{"compound": "adsorbate-free Rh(111) surface", "system": "ordered monolayer of the carboxylic acid C7HF5O2 (R-COOH → RCOO* + ½ H2, R = pentafluorophenyl), 3.22 molecules per nm², 2 per cell", "method": "rev-vdW-DF2", "average number of bonds between adsorbate and surface, Nb [per molecule]": 2, "mean bond length between adsorbate O and surface Rh [Å]": 2.08}